## Se6 Sn1 W1 Zr1 in No. 156
PET-OMat-S (machine-learned potential) results
remark: doubtful: it includes the strain energy of another functional's geometry
heat of formation: -0.57 eV per atom

## Na1 Nd1 S2 in No. 166, +1% biaxial strain in the (0001) plane
DFT (PBE) results
mean atomic volume: 24.8 A^3/atom